crystal	case	theory	remark	result
step H₂O* + Cl* → HCl* + OH* on Ni₂Al₃(101̄1) with Al termination	-	harmonic transition-state theory on rev-vdW-DF2	this method missed its lab check on barriers	log₁₀(k_−1/s⁻¹), reverse step, per site with θ = 1 for each reacting adsorbate, T = 300 °C 12.1
the reaction Si2H6* → 2 SiH3* on Si-terminated Mo3Si(110) precovered with 3.0 CO per nm²	1.35 nm² cell	harmonic transition-state theory on optB88-vdW//rev-vdW-DF2	the same calculation in rev-vdW-DF2 missed its lab check on clean surfaces' barriers	log₁₀(k_−1/s⁻¹), reverse step, per site with θ = 1 for each reacting adsorbate, T = 300 °C 6.6; log10(reaction probability per collision from the gas) at 300 °C, site blocking by the layer ignored 0.0
the reaction Ti(CH3)Cl3* + H* → Ti(CH3)Cl2* + HCl* on Si-terminated C49-TiSi2(021) (axes a < c < b)	-	harmonic transition-state theory on optB88-vdW//rev-vdW-DF2	the same calculation in rev-vdW-DF2 missed its lab check on barriers; the surface itself rearranges; only an estimate, as no saddle converged	log₁₀(k_−1/s⁻¹), reverse step, per site with θ = 1 for each reacting adsorbate, T = 300 °C 8.4
dissociation of adsorbed SiFI₃ into adsorbed SiFI₂ and I on Ni/Si-terminated NiSi(010) (b < a < c setting)	-	harmonic transition-state theory on RPBE//rev-vdW-DF2	it probably has a faster way to split; no saddle, as the path falls straight to the products; a reactant or product has no intact minimum	log₁₀(k_−1/s⁻¹), reverse step, per site with θ = 1 for each reacting adsorbate, T = 300 °C 2.5
elementary step Ru(cyclo[CH₂CHCHCHCHCH])* → Ru* + cyclo[CH₂CHCHCHCHCH]* over RuAl(110) with mixed Al/Ru termination	-	harmonic transition-state theory on optB88-vdW//rev-vdW-DF2	the same calculation in rev-vdW-DF2 missed its lab check on barriers; DFT didn't follow the whole path; further bonds break past the saddle	log₁₀(k_−1/s⁻¹), reverse step, per site with θ = 1 for each reacting adsorbate, T = 300 °C 6.0
the reaction O2* → 2 O* on Ir(111) precovered with 1.9 (Cp) per nm²	1.61 nm² cell	harmonic transition-state theory on rev-vdW-DF2	this method missed its lab check on clean surfaces' barriers; the layer has a lower arrangement that the search missed	log₁₀(k_−1/s⁻¹), reverse step, per site with θ = 1 for each reacting adsorbate, T = 300 °C -6.9
reaction Ti(CH3)2Cp2* → Ti(cyclo[CCHCHCHCH])(CH3)2(Cp)* + H* on Si/Ti-terminated Ti5Si3(0001)	-	harmonic transition-state theory on RPBE//rev-vdW-DF2	the program warned about an electronic state; an adsorbate's ring lies on the surface, and has nearly left its metal; the barrier may be too low, as DFT didn't follow the whole path	log₁₀(k_−1/s⁻¹), reverse step, per site with θ = 1 for each reacting adsorbate, T = 300 °C -0.6
reaction Ru(cymene)(chd)* → Ru(cyclo[C(C(CH3)2)CHCHC(CH3)CHCH])(chd)* + H* on Ru(10-11)	chd: 1,3-cyclohexadiene, cymene: p-cymene	harmonic transition-state theory on r²SCAN+rVV10//rev-vdW-DF2	the same calculation in rev-vdW-DF2 missed its lab check on barriers; an adsorbate's ring lies on the surface, and has nearly left its metal	log₁₀(k_−1/s⁻¹), reverse step, per site with θ = 1 for each reacting adsorbate, T = 300 °C -23.3
reaction Cu(P(CH3)3)(Cp)* → Cu(cyclo[CCHCHCHCH])(P(CH3)3)* + H* on Al/Cu-terminated θ-CuAl2(101)	-	harmonic transition-state theory on rev-vdW-DF2	this method missed its lab check on barriers	log₁₀(k_−1/s⁻¹), reverse step, per site with θ = 1 for each reacting adsorbate, T = 300 °C 1.7; log10 of the reaction probability per gas-surface collision at 300 °C -0.1
reaction CN* → C* + N* on Ru/Si-terminated CsCl-type RuSi(110) precovered with 14.4 Si per nm²	0.97 nm² cell	harmonic transition-state theory on rev-vdW-DF2	this method missed its lab check on clean surfaces' barriers; the surface itself rearranges; only an estimate, as no saddle converged	log₁₀(k_−1/s⁻¹), reverse step, per site with θ = 1 for each reacting adsorbate, T = 300 °C -10.8
the reaction SiBrI3* → SiI3* + Br* on Si-terminated ZrSi2(021) (axes c < a < b)	-	harmonic transition-state theory on rev-vdW-DF2	this method missed its lab check on barriers; the surface itself rearranges; only an estimate, as no saddle converged	log₁₀(k_−1/s⁻¹), reverse step, per site with θ = 1 for each reacting adsorbate, T = 300 °C -2.7; log10 of the reaction probability per gas-surface collision at 300 °C 0.0
reaction SiH3CH3* → SiH2CH3* + H* on Si-terminated CoSi2(111) precovered with 2.7 Me-amd per nm²	1.49 nm² cell, Me-amd: N,N'-dimethylacetamidinate	harmonic transition-state theory on optB88-vdW//rev-vdW-DF2	the same calculation in rev-vdW-DF2 missed its lab check on clean surfaces' barriers; an adsorbed state may be short-lived; the layer rearranges into a lower form than its reference; the layer has a lower arrangement that the search missed; counts from the reactant's rearranged layer; the top may be too high, as its layer is in a higher form than the reactant's	log₁₀(k_−1/s⁻¹), reverse step, per site with θ = 1 for each reacting adsorbate, T = 300 °C -2.9
surface reaction CHC_ads → CH_ads + C_ads at the Al/Co-terminated (110) surface of CoAl	-	harmonic transition-state theory on rev-vdW-DF2	this method missed its lab check on barriers	log₁₀(k_−1/s⁻¹), reverse step, per site with θ = 1 for each reacting adsorbate, T = 300 °C -1.3
elementary step Ti(C₆H₆)₂* → Ti(C₆H₆)* + C₆H₆* on TiN(100) with mixed N/Ti termination	-	harmonic transition-state theory on RPBE//rev-vdW-DF2	the path may rise further; only an estimate, as no saddle converged	log₁₀(k_−1/s⁻¹), reverse step, per site with θ = 1 for each reacting adsorbate, T = 300 °C 0.3; log10 of the reaction probability per gas-surface collision at 300 °C -23.1
H₂* dissociation to 2 H* on Rh(111) + 2.5 MeCp/nm²	1.57 nm² cell	harmonic transition-state theory on optB88-vdW//rev-vdW-DF2	the same calculation in rev-vdW-DF2 missed its lab check on clean surfaces' barriers; no saddle, as the path falls straight to the products	log₁₀(k_−1/s⁻¹), reverse step, per site with θ = 1 for each reacting adsorbate, T = 300 °C 7.1
surface reaction Al(CH₃)F_ads → AlF_ads + CH₃_ads over Pt(111)	-	harmonic transition-state theory on RPBE//rev-vdW-DF2	-	log₁₀(k_−1/s⁻¹), reverse step, per site with θ = 1 for each reacting adsorbate, T = 300 °C 8.6